{"compound": "beta-gallium oxide", "space_group": "C2/m", "system": "Ge atom occupying a Ga lattice site neighboring a Mg atom occupying a Ga lattice site, most favourable atomic arrangement for each defect charge", "method": "r2SCAN", "remark": "not checked against measurements", "relaxation volume in charge state 0 [Å^3]": 1.7, "dE_f/dε for biaxial strain in the (001) plane, tension positive, q = 0 [meV/%]": -34, "strain derivative of the defect formation energy under uniaxial tension along [100], charge state 0 [meV/%]": -18}
{"compound": "alpha-alumina", "system": "Zn atom occupying an Al lattice site neighboring interstitial H, most favourable atomic arrangement for each defect charge", "method": "HSEsol", "remark": "not checked against measurements", "relaxation volume (charge state +2, electron reservoir at the VBM) [Å^3]": 10.5, "ΔV_rel (q = +2, EF = EC) [Å^3]": 26.3}
{"compound": "2H-aluminum nitride", "system": "Li atom occupying an Al lattice site neighboring a S atom occupying a N lattice site, most favourable atomic arrangement for each defect charge", "method": "DD-r2SCAN", "remark": "not checked against measurements", "relaxation volume (charge state -1, electron reservoir at the VBM) [Å^3]": 12.8, "ΔV_rel (q = -1, EF = EC) [Å^3]": 5.8, "change in formation energy per unit tensile biaxial strain in the (001) plane for charge state -1 with the Fermi level at the valence band maximum [meV/%]": -377, "rate of change of the formation energy with uniaxial-stress tensile strain along [100], q = -1, Fermi energy at the valence band edge, lowest value over orientations [meV/%]": -141, "strain coefficient of the formation energy (tension positive) for uniaxial loading along [100] with free lateral relaxation, most positive over orientations, charge -1, Fermi level at EV [meV/%]": -131}
{"compound": "zinc-blende GaSb", "space_group": "F-43m", "system": "vacancy of Sb next to interstitial H, in its lowest form at each charge", "method": "r2SCAN", "remark": "not checked against measurements", "relaxation volume in charge state 0 [Å^3]": -17.1, "minimum dE_f/dε over defect orientations for biaxial tensile strain in the (001) plane, charge state 0 [meV/%]": 19, "largest (most positive or least negative) strain derivative of the formation energy among defect orientations, (001) biaxial tension, q = 0 [meV/%]": 158, "rate of change of the formation energy with uniaxial-stress tensile strain along [110], q = 0, lowest value over orientations [meV/%]": -7, "rate of change of the formation energy with uniaxial-stress tensile strain along [110], q = 0, highest value over orientations [meV/%]": 141}
{"compound": "BN", "space_group": "F-43m", "system": "C on B's site next to Mg on B's site, in its lowest form at each charge", "method": "HSE06", "remark": "not checked against measurements", "relaxation volume (charge state -2, electron reservoir at the VBM) [Å^3]": 13.9, "ΔV_rel (q = -2, EF = EC) [Å^3]": 12.8, "lowest (most negative or least positive) strain derivative of the formation energy among defect orientations, (001) biaxial tension, charge state -2, Fermi level at the valence band maximum [meV/%]": -594, "maximum dE_f/dε over defect orientations for biaxial tensile strain in the (001) plane, q = -2, EF at the VBM [meV/%]": -505, "rate of change of the formation energy with uniaxial-stress tensile strain along [110], q = -2, Fermi energy at the valence band edge, lowest value over orientations [meV/%]": -368, "strain coefficient of the formation energy (tension positive) for uniaxial loading along [110] with free lateral relaxation, most positive over orientations, charge -2, Fermi level at EV [meV/%]": -157}
{"compound": "4H-silicon carbide", "system": "N atom occupying a C lattice site neighboring a Sc atom occupying a Si lattice site, most favourable atomic arrangement for each defect charge", "method": "r2SCAN", "remark": "not checked against measurements", "relaxation volume in charge state 0 [Å^3]": 6.4, "dE_f/dε for biaxial strain in the (001) plane, tension positive, q = 0 [meV/%]": -230, "rate of change of the formation energy with uniaxial-stress tensile strain along [100], q = 0, lowest value over orientations [meV/%]": -107, "rate of change of the formation energy with uniaxial-stress tensile strain along [100], q = 0, highest value over orientations [meV/%]": -61}
{"compound": "zircon-type hafnium silicate", "system": "Fe atom occupying a Hf lattice site, most favourable atomic arrangement for each defect charge", "method": "HSE06", "remark": "not checked against measurements", "relaxation volume (charge state -1, electron reservoir at the VBM) [Å^3]": -2.6, "ΔV_rel (q = -1, EF = EC) [Å^3]": -6.6}
{"compound": "B3 aluminum arsenide", "system": "Cu atom occupying an Al lattice site, most favourable atomic arrangement for each defect charge", "method": "r2SCAN", "remark": "the spin is unsure; not checked against measurements", "relaxation volume in charge state 0 [Å^3]": -4.1, "minimum dE_f/dε over defect orientations for biaxial tensile strain in the (001) plane, charge state 0 [meV/%]": -11, "largest (most positive or least negative) strain derivative of the formation energy among defect orientations, (001) biaxial tension, q = 0 [meV/%]": 35, "rate of change of the formation energy with uniaxial-stress tensile strain along [110], q = 0, lowest value over orientations [meV/%]": -37, "rate of change of the formation energy with uniaxial-stress tensile strain along [110], q = 0, highest value over orientations [meV/%]": 27}
{"compound": "TaN", "space_group": "P-62m", "system": "interstitial B, most stable site, B takes a site of N and pushes that atom out, B next to 1 N, host N displaced off the lattice sites", "method": "r2SCAN", "remark": "rough, from a coarse k-mesh", "relaxation volume [Å^3]": 9.4}
{"compound": "α-quartz germanium dioxide", "space_group": "P3_121", "system": "P atom occupying a Ge lattice site neighboring the Ge vacancy, most favourable atomic arrangement for each defect charge", "method": "HSE06", "remark": "depends on the cell's size; not checked against measurements", "relaxation volume (charge state -1, electron reservoir at the VBM) [Å^3]": -40.4, "ΔV_rel (q = -1, EF = EC) [Å^3]": -49.3, "change in formation energy per unit tensile biaxial strain in the (001) plane for charge state -1 with the Fermi level at the valence band maximum [meV/%]": 186, "rate of change of the formation energy with uniaxial-stress tensile strain along [100], q = -1, Fermi energy at the valence band edge, lowest value over orientations [meV/%]": -47, "strain coefficient of the formation energy (tension positive) for uniaxial loading along [100] with free lateral relaxation, most positive over orientations, charge -1, Fermi level at EV [meV/%]": 175}
{"compound": "diamond cubic silicon", "system": "Zn substitutional neighboring interstitial F, most favourable atomic arrangement for each defect charge", "method": "HSE06", "relaxation volume (charge state -1, electron reservoir at the VBM) [Å^3]": 15.7, "ΔV_rel (q = -1, EF = EC) [Å^3]": 18.6, "lowest (most negative or least positive) strain derivative of the formation energy among defect orientations, (001) biaxial tension, charge state -1, Fermi level at the valence band maximum [meV/%]": -125, "maximum dE_f/dε over defect orientations for biaxial tensile strain in the (001) plane, q = -1, EF at the VBM [meV/%]": -117, "rate of change of the formation energy with uniaxial-stress tensile strain along [110], q = -1, Fermi energy at the valence band edge, lowest value over orientations [meV/%]": -94, "strain coefficient of the formation energy (tension positive) for uniaxial loading along [110] with free lateral relaxation, most positive over orientations, charge -1, Fermi level at EV [meV/%]": -23}
{"compound": "ordered Hf0.5Zr0.5O2", "space_group": "Pc", "system": "W atom occupying a Hf lattice site neighboring an Y atom occupying a Zr lattice site, ordered alloy, lowest-energy configuration for each charge state", "method": "DD-r2SCAN", "remark": "not checked against measurements", "relaxation volume (charge state -1, electron reservoir at the VBM) [Å^3]": 4.4, "ΔV_rel (q = -1, EF = EC) [Å^3]": 2.3}